Calculated properties

According to r²SCAN, Cs2 Ga3 (101) (I4/mmm) (17.3-Å-thick slab) has a surface energy of 0.14 J m-2.
At the HSE level, Al1 Cu2 Pt1 (110) (F-43m) (4.2-Å-thick slab) (remark: doubtful: it includes the strain energy of another functional's geometry) shows a surface energy of 1.44 J m-2.
At the HISS level, Ga1 Ni2 Sc3 (110) (P4/mmm) (11.2-Å-thick slab) (remark: doubtful: it includes the strain energy of another functional's geometry) shows a surface energy of 1.37 J m-2.
At the GGA-PBEsol level, Ge1 Ni2 Si1 (010) (Pmc21) (16.9-Å-thick slab) shows a surface energy of 2.25 J m-2.
At the PET-OMat-S (machine-learned potential) level, Cu3 Si1 Ti2 (10-10) (P63/mmc) (8.4-Å-thick slab) shows a surface energy of 1.87 J m-2.
At the HSE level, Mo1 Zn3 (0001) (P63/mmc) (11.1-Å-thick slab) (remark: doubtful: it includes the strain energy of another functional's geometry) shows a surface energy of 1.90 J m-2.
At the HSE level, Pd3 Ru1 Sc4 (110) (P4/mmm) (9.1-Å-thick slab) (remark: doubtful: it includes the strain energy of another functional's geometry) shows a surface energy of 1.52 J m-2.
According to PET-OMAD-S (machine-learned potential), Rh2 Sn1 Y3 (110) (P4/mmm) (9.5-Å-thick slab) has a surface energy of 1.03 J m-2.
At the r²SCAN level, Cu1 Pd3 (0001) (P63/mmc) (6.7-Å-thick slab) shows a surface energy of 1.49 J m-2.
At the r²SCAN level, C1 In2 Y6 (111) (Fm-3m) (5.6-Å-thick slab) shows a surface energy of 1.06 J m-2.
According to GGA-PBEsol, Ag1 Au1 (110) (Pmma) (12.2-Å-thick slab) has a surface energy of 1.22 J m-2.
At the LDA level, Au1 Ti1 Zn2 (110) (F-43m) (11.0-Å-thick slab) (remark: doubtful: it includes the strain energy of another functional's geometry) shows a surface energy of 1.57 J m-2.
According to r²SCAN, the (10-10) surface of FePt2 (P-62m) (19.1 Å film) has a surface energy of 1.89 J m-2.
At the MACE-MPA-0 (machine-learned potential) level, the (100) surface of IrPtNi2Al4 (I4mm) (10.1 Å film) shows a surface energy of 1.46 J m-2.
At the GGA-PBEsol level, As1 Rh2 Si1 Sr1 (100) (I4mm) (4.1-Å-thick slab) shows a surface energy of 1.40 J m-2.
At the SevenNet-0 (machine-learned potential) level, Au2 Sr1 Zn2 (100) (I4/mmm) (6.3-Å-thick slab) shows a surface energy of 0.64 J m-2.
According to EAM (force field), Mo5 Ta1 (11-20) (P-3m1) (4.5-Å-thick slab) has a surface energy of 2.18 J m-2.
According to BEEF-vdW, Ga1 Sn2 Y6 (10-10) (P-62m) (7.1-Å-thick slab) (remark: doubtful: it includes the strain energy of another functional's geometry) has a surface energy of 1.09 J m-2.
At the PET-OMAD-S+D3(BJ) (machine-learned potential) level, Cs1 Li1 Pb1 Se2 (100) (C2/m) (7.6-Å-thick slab) shows a surface energy of 0.24 J m-2.
At the GGA-PBEsol level, the (101) surface of MnFe2Ni3 (P4/mmm) (4.8 Å film) shows a surface energy of 2.82 J m-2.
According to LDA, Fe (111) (Fm-3m) (5.9-Å-thick slab) (remark: doubtful: it includes the strain energy of another functional's geometry) has a surface energy of 3.34 J m-2. When Fe (phase not stated) is measured, the mean surface energy is 1.95 J/m² (crystal-vapour).
According to GGA-PBEsol, In1 S2 Te1 (11-20) (R-3m) (13.2-Å-thick slab) has a surface energy of 0.36 J m-2.
At the PET-MAD-S 1.6 (machine-learned potential) level, the (110) surface of CaSc4Pd5 (P4/mmm) (4.7 Å film) shows a surface energy of 1.13 J m-2.
At the r²SCAN level, K1 Rh1 Se2 (11-20) (R3m) (3.8-Å-thick slab) shows a surface energy of 0.55 J m-2.